Simulation summary

[HSE06 hybrid DFT] α-quartz SiO2 [P3221], interstitial Ca, in the lowest form on its migration path (remark: not checked against measurements): relaxation volume in charge state +2 with the Fermi level at the valence band maximum = 12.5 Å3, relaxation volume in charge state +2 with the Fermi level at the conduction band minimum = 46.1 Å3
[harmonic transition-state theory on RPBE//rev-vdW-DF2] *CH2C(CH2)N → *CH2CN + *CH2 on the Si-terminated (111) facet of CoSi2: decadic logarithm of the forward rate coefficient in s⁻¹ at 200 °C = -4.4, decadic logarithm of the forward rate coefficient in s⁻¹ at 300 °C = -1.2, decadic logarithm of the forward rate coefficient in s⁻¹ at 400 °C = 1.0, 300 °C reverse rate constant per site at unit coverages, log10(k/s⁻¹) = 3.9
[HSE06 (relaxed in HSE06)] an O vacancy holding one H in amorphous In-Ga-Zn oxide (In:Ga:Zn = 3:1:2) (remark: a learned potential made the glass; not checked against measurements; the RPA puts such levels lower in energy; leaves out sites that trap nothing; some of its traps are shallow in r2SCAN, and may ionise in a larger cell): σ[ε(+1/-1)], site-to-site = 0.31 eV
[r2SCAN-D4//ωB97X-D3(BJ)] gas-phase dissociative ionization e⁻ + AuMe3(PMe3) → AuMe3 + PMe3⁺ + 2 e⁻ (remark: not checked against measurements): thermochemical threshold at 0 K = 9.39 eV
[r2SCAN meta-GGA] bcc Mo(110) / Ti-terminated C49 TiSi2(010) junction, bottom-to-top order, commensurate at 9:5 surface unit cells, ≤1.5% strain, close-packed directions aligned (remark: this method missed its lab check; an idealized interface): work of adhesion of TiSi2 on Mo = 3.90 J/m^2
[r2SCAN with semicore states] amorphous InGaZnO4 cooled from the melt at 270 K/ps, O atom (bonded to 2 In, 1 Ga and 1 Zn at 1.89 to 2.21 Å), sample 8, generated by quenching, no defect introduced (remark: such values missed their lab check; a learned potential made the glass): oxygen-17 quadrupolar coupling C_Q = 2.82 MHz
[ωB97M-V//ωB97X-D3(BJ)] the gas-phase dissociative ionization e⁻ + C4H2 → CHCC + CH⁺ + 2 e⁻, parent molecule: butadiyne: thermochemical threshold at 0 K = 19.34 eV
[LAK on r2SCAN geometries] amorphous Ga-Zn-O with Ga:Zn = 1:2, Ga atom (bonded to 4 O; 3.61 Å from the defect) at interstitial H (charge -1; as a hydroxyl; nearest metals Zn at 2.5 Å, Zn at 2.7 Å, Zn at 2.8 Å, Ga at 2.9 Å and Ga at 3.0 Å) (remark: such values missed their lab check; a learned potential made the glass; it may ionize in a larger cell; metals trap two of the electrons, and in HSE06 such forms are almost never as stable as charge +1): ⁷¹Ga C_Q = 31.6 MHz
[r2SCAN (VASP)] Si [Fd-3m, No. 227], B_Si at the ISF on the (111) plane, -1 charge state, referenced to the corresponding site in the bulk (remark: not checked against measurements; may be wrong, to judge by measurements): relative energy of the site with local hexagonal stacking at a distance of 0.4 Å from the middle of the fault = 0.061 eV, relative energy of the site with local hexagonal stacking at a distance of 2.8 Å from the middle of the fault = 0.054 eV, site energy at 3.6 Å from the fault center (cubic stacking) = 0.010 eV, site energy at 5.9 Å from the fault center (cubic stacking) = 0.002 eV, site energy at 9.8 Å from the fault center (cubic stacking) = 0.000 eV
[DD-r2SCAN] β-Si3N4, substitutional Ge impurity at the Si site next to a vacant N site, 3-coordinate N site, mean N–Si bond length 1.73 Å, spin-only moments 1 μB (charge 0) and 0 μB (charge -1), charge -1 in a higher-lying local minimum (remark: such barriers missed their lab check, and real ones can be far lower): Marcus barrier for electron capture in charge state 0 = 0.97 eV, classical thermal barrier for hole capture from the 1D configuration-coordinate model, starting charge state -1 = 1.90 eV, Marcus barrier height for hole trapping at the defect with charge -1 = 1.29 eV
[RPBE + defect scattering theory] TiSi2 [Fddd, No. 70], substitutional Mo impurity at the Ti site, cell axes in order of increasing length a, b, c (remark: not checked against measurements): direction-averaged residual resistivity per atomic percent in the dilute limit = 7.18 μΩ cm per at.%
[ωB97M-V//ωB97X-D3(BJ)] gas-phase dissociative electron attachment e⁻ + SnMe3(tBu) → SnMe2(tBu)⁻ + CH3 (remark: not checked against measurements): thermochemical threshold at 0 K = 1.31 eV
[r2SCAN+rVV10] CH2F2 adsorption complex on clean Ru(0001), coverage 0.99 × 10¹⁴ cm⁻², molecular state (remark: this method missed its lab check): adsorption energy (negative if bound) = -0.36 eV
[r2SCAN+rVV10] NH2/TiN(100), clean surface, coverage 0.86 × 10¹⁴ cm⁻², molecular state: substrate deformation energy E_def,sub = 0.78 eV, distortion energy of the adsorbate, E_dist,ads = 0.04 eV, adsorbate-surface interaction energy E_int at the adsorbed geometry = -3.78 eV, dispersion component of the adsorption energy from the nonlocal correlation functional = -0.11 eV, zero-point energy change upon adsorption (ΔZPE) = 0.13 eV, highest adsorbate harmonic frequency = 3610 cm⁻¹
[PBE0-D3(BJ)//ωB97X-D3(BJ)] gas-phase dissociative electron attachment e⁻ + RhCp(NCMe) → RhCp⁻ + MeCN, NCMe: acetonitrile (remark: not checked against measurements): thermochemical threshold at 0 K = 0.53 eV
[transition-state theory on r2SCAN+rVV10] amorphous HfO2 with 6.7 OH per nm², reaction [C2H5O]* + HfI4 → I* + [C2H5O]HfI3 at a full inhibitor layer of ethanol (bound by EtOH + OH* → C2H5O* + H2O; 5.9 per nm²), less one molecule per cell,, 1.19 nm² cell, gas at 10 Pa (remark: not checked against measurements; in the adsorbed product the ligand only bridges to the surface; one patch of a glass that a learned potential made; with estimated vibrations): Arrhenius activation energy for desorption of the gaseous product at 250 °C = 0.86 eV, log10(ν_des / s⁻¹) of the gaseous product at 250 °C = 20.1, log10 k_des (k_des in s⁻¹) for the gaseous product at 250 °C = 11.8
[B2GP-PLYP-D3(BJ)//ωB97X-D3(BJ)] SiCl(OH)2⁺ + OH + 2e⁻ channel in electron ionization of gas-phase SiCl(OH)3 (remark: not checked against measurements): thermochemical threshold at 0 K = 12.81 eV
[ωB97M-V//ωB97X-D3(BJ)] the gas-phase dissociative ionization e⁻ + CoCp(CO)(PH3) → CoCp(PH3)⁺ + CO + 2 e⁻ (remark: not checked against measurements; the double hybrid and the other functionals disagree): thermochemical threshold at 0 K = 7.34 eV
[PBEsol ΔSCF on r2SCAN geometries] monoclinic Ga2O3, substitutional Sb impurity at the Ga site, charge 0, on the Ga site with 6 O at 1.94 to 2.07 Å, atom: O with 2 Ga at 1.82 Å and 1 Sb at 2.15 Å, 2.1 Å from the defect (remark: such values missed their lab check): O 1s core-level shift relative to the same site in the perfect crystal = -0.47 eV, O 1s XPS chemical shift vs. the mean of all oxygen sites in the defect-free crystal = -0.36 eV
[r2SCAN ΔSCF on HSE06 geometries] (110)Si/SiO2 structure, Si atom (bonded to 4 O at 1.57 to 1.81 Å; 0.0 Å from the defect's centre; 4.0 Å into the amorphous SiO2 from the interface) at a Si dangling bond (backed by three O) (charge +1; 4.0 Å into the amorphous SiO2 from the interface) in a stack (remark: atoms' shifts narrowly missed their lab check; one small model of the interface; atoms move off their sites; a final state kept from drawing electrons into an empty level; the frozen core made Si's shifts 12% too large in test molecules; includes this model's interface dipole): BE(Si 2p) − mean BE(Si 2p inside defect-free Si) = 5.31 eV
[r2SCAN-D4//ωB97X-D3(BJ)] gas-phase ion-pair formation e⁻ + Si(OEt)2 → Si(OEt)⁺ + OEt⁻ + e⁻ (remark: not checked against measurements): thermochemical threshold at 0 K = 9.24 eV
[r2SCAN+rVV10] adsorbate-free W(110), I atom (bonded to 3 W of the surface; one of 2 alike) of reacted SiH2I2 (split into SiH2 (on W) and 2 × I (on W)), adsorbed at a surface density of 0.88 × 10¹⁴ per cm² (remark: other products may be lower): minimum adsorbate–substrate bond length d(I–W) = 2.80 Å, maximum I–W bond distance to the substrate = 2.87 Å, vertical distance above the highest heavy atom of the adsorbate-free surface = 2.3 Å
[a mean-field microkinetic model on r2SCAN+rVV10//rev-vdW-DF2 (worse than guessing on published processes)] thermal ALD of CoAl on Al/Co-terminated CoAl(110) from Co(iPr-amd)2, then AlH3(N(CH3)3), doses: 10 Pa for 2 s then 100 Pa for 10 s, with 5 s purges, iPr-amd: N,N'-diisopropylacetamidinate (remark: this model missed its lab check; the precursor already loosens a ligand as it lands; the model has no sink for the precursor's carbon, so any that stays limits growth; the precursor may be bound too weakly, as this method favours another spin; the slab's lower magnetic state isn't used; the cycles deposit an excess of the co-reactant's metal, with solid AlN favoured; the co-reactant alone keeps depositing its own metal): net Al deposition per ALD cycle at 100 °C = 45000 atoms/nm², net Co deposition per ALD cycle at 100 °C = 0.00 atoms/nm², net Al deposition per ALD cycle at 200 °C = 4.3e+06 atoms/nm², net Co deposition per ALD cycle at 200 °C = 0.00 atoms/nm², net Al deposition per ALD cycle at 300 °C = 17000 atoms/nm², net Co deposition per ALD cycle at 300 °C = 0.00 atoms/nm²
[ωB97M-V//r2SCAN+rVV10] (110)-oriented MgF2 surface, reaction MgCl* + F* → Mg vacancy + MgFCl(g) at a top Mg atom (originally bonded to 5 F), surface unit cell of 1.58 nm² (remark: not checked against measurements; a state may be metastable): energy to desorb the etch product = 4.92 eV